First-principles data

crystal; symmetry; system; functional; remark; result; lab value
MoTeSe; C2/m; sheet, 2 layers; HSE06@PBE; -; theoretical Eg^dir 1.525 eV; -
sphalerite (zinc monosulfide); -; -; PBE0; -; "theoretical maximum gap around the Fermi energy 4.077 eV; theoretical energy gap between occupied and unoccupied states 4.077 eV"; band gap = 3.8 eV (cubic, single crystal)
Hf3Si2; P4/mbm, tetragonal; neutral Hf vacancy (6-fold site), in the hafnium-rich limit, using a cell of 30 atoms; DFT-r2SCAN; -; ΔEf 4.1 eV; -
strontium monosulfide; -; (001) film, roughly 12 Å in thickness, outermost Sr sites occupied by Ba; revPBE; -; E_vac − E_CBM 1.4 eV; -
HfWN2; P-6m2, hexagonal; -; DFT-PBEsol; -; "lattice parameter a 2.918 Å; lattice parameter c 5.849 Å; density ρ 15.02 g/cc; ⟨dNN⟩ 2.189 Å; closest atom–atom distance 2.145 Å"; -
In2Ga3As3Sb2; R3m, rhombohedral; -; PBEsol+D3(BJ); doubtful: it includes the strain energy of another functional's geometry; formation energy -0.1 eV atom⁻¹; -
InB3P2Sb2; R3m, rhombohedral; Sn-for-In substitution, 1-in-4 replacement; DFT-PBE; -; "lattice parameter a 3.703 Å; lattice parameter c 37.42 Å; mean distance between the dopant and its 3 nearest neighbours 2.458 Å; change in cell volume per atom 0.203 %"; -
hexagonal graphite (carbon); -; sheet, 2-layer; DFT (LDA); -; cleavage energy Ecl 0.2 J m⁻²; -
GaAlO3; R32, rhombohedral; neutral Al vacancy, 40-atom supercell, referenced to the pure elements; DFT-PBEsol; -; ΔEf 12.2 eV; -
MoSTe; P-3m1; P substituting for S, under -0.8% of biaxial strain in the (0001) plane (on the ordered crystal's own axes), 1 in 8; MACE-MPA-0+D3(BJ) (machine-learned potential); -; energy of substitution 1.2 eV; -
SiC; Cm; (010) surface, 8.4 Å film; DFT-PBE; -; electronic density of states near the Fermi level (within about 0.2 eV) 0.231 states/eV per atom; -
MgAs2O6; P42/mnm, tetragonal; (100) slab, film thickness 8.9 Å; DFT-r2SCAN; -; ionization potential 8.7 eV; -